HSE12 predicts that MgCuP (#129) has a calculated smallest direct gap of 1.464 eV, a hole mass (harmonic mean over directions) of 0.205 m_e, a shear modulus (Hill average) of 50.89 GPa, a Young's modulus (Hill average) of 129.9 GPa, an elastic constant C11 of 187.3 GPa and an elastic constant C12 of 24.45 GPa. PBEsol predicts that GaSnBi (#107) has a bulk modulus of 56 GPa. r2SCAN gives Ba₂TaSnO₆ (#123) an energy of formation of -2.80 eV per atom. MS2 gives kotulskite (PdTe) a density of states within about 0.2 eV of the Fermi level of 0.499 states/eV per atom and a mean Fermi velocity of 5.921 10⁵ m/s. HSE06 gives Li₄Ba₂SrCaP₄ (#12) (uniaxial strain ε = -1.5% along [100]) a volume of 22.6 Å³ per atom. PBEsol predicts that Na₂Li₂HfS₂O₂ (#12) has an energy of formation of -1.87 eV per atom. r2SCAN+D3(BJ) gives P₃S₃O₂ (#139) an energy of formation of -0.16 eV per atom. PBEsol predicts that ScYSe3 (P21/m) has a calculated smallest direct gap of 0.849 eV.